Task: estimate the r²SCAN-L result for anti-rutile Ti₂N ((110) biaxial strain, ε = -1%).
Answer: theoretical VBM–CBM gap 0.00 eV

Q: What does r²SCAN+D3(BJ)-ATM give for YFI₂ (P6₃/mmc, hexagonal) ((112̄0)-plane biaxial strain: +3%, cell clamped out of plane)?
A: The strain energy is 8.336 meV atom⁻¹ and the mean in-plane normal stress in the tension-positive convention is 1.390 GPa.